Pt in place of one Ir atom 0.8 Å below the Si-terminated IrSi(011) surface, axes b < a < c | rev-vdW-DF2 (remark: this method missed its lab check on pure metals) | substitution energy E_sub (Pt on the Ir site, elemental solid reference states) -0.52 eV | segregation energy relative to the equivalent site 3.5 Å below the surface (negative if this site is favored) -0.20 eV